First-principles data

When half-Heusler ZrRuTe is calculated with r²SCAN, the electron occupation of the 4d subshell per zirconium atom is 3.0, the barycentre of the filled part of the Zr 4d band referenced to the valence band edge Ev is -1.95 eV, the electron occupation of the 4d subshell per ruthenium atom is 7.6, the barycentre of the filled part of the Ru 4d band referenced to the valence band edge Ev is -1.84 eV, the electron occupation of the 5s subshell per tellurium atom is 1.6 and the barycentre of the filled part of the Te 5s band referenced to the valence band edge Ev is -12.43 eV.
We ran r²SCAN on tetragonal SrMg2Cu4 (space group #140) and found that its electron occupation of the 3d subshell per copper atom is 9.8 and its mean energy of the filled copper 3d states measured from the Fermi level is -3.05 eV.
When trigonal Cs3Li2SnI9 (space group #164) is calculated with r2SCAN+rVV10, the electron occupation of the 5p subshell per cesium atom is 6.0, the barycentre of the filled part of the Cs 5p band referenced to the valence band edge Ev is -7.57 eV, the electron occupation of the 5s subshell per tin atom is 1.3, the barycentre of the filled part of the Sn 5s band referenced to the valence band edge Ev is -7.78 eV, the electron occupation of the 5p subshell per tin atom is 2.1 and the electron occupation of the 5p subshell per iodine atom is 5.5.
When tetragonal Sr3Ru4O12 (space group #139) is calculated with r²SCAN, the electron occupation of the 4d subshell per ruthenium atom is 5.8, the mean energy of the filled ruthenium 4d states measured from the Fermi level is -4.27 eV, the electron occupation of the 2p subshell per oxygen atom is 5.0 and the mean energy of the filled oxygen 2p states measured from the Fermi level is -3.85 eV.
We ran r²SCAN on tetragonal La2ScPd4Sb3 (space group #115) and found that its electron occupation of the 5d subshell per lanthanum atom is 2.1, its mean energy of the filled lanthanum 5d states measured from the Fermi level is -2.34 eV, its electron occupation of the 4f subshell per lanthanum atom is 0.2, its mean energy of the filled lanthanum 4f states measured from the Fermi level is -1.85 eV, its electron occupation of the 3d subshell per scandium atom is 1.7 and its mean energy of the filled scandium 3d states measured from the Fermi level is -2.39 eV.
We ran r²SCAN on ZrTi2Nb2 (space group P2/c) and found that its electron occupation of the 4d subshell per zirconium atom is 3.2, its mean energy of the filled zirconium 4d states measured from the Fermi level is -1.57 eV, its electron occupation of the 3d subshell per titanium atom is 2.8, its mean energy of the filled titanium 3d states measured from the Fermi level is -1.22 eV, its electron occupation of the 4d subshell per niobium atom is 4.4 and its mean energy of the filled niobium 4d states measured from the Fermi level is -1.61 eV.
We ran r²SCAN on monoclinic Sc2Fe2CP2 (space group #12) and found that its electron occupation of the 3p subshell per phosphorus atom is 3.7 and its mean energy of the filled phosphorus 3p states measured from the Fermi level is -4.95 eV.
We ran r²SCAN on hexagonal CaScPd2As2 (space group #194) and found that its electron occupation of the 4p subshell per arsenic atom is 4.1 and its mean energy of the filled arsenic 4p states measured from the Fermi level is -3.51 eV.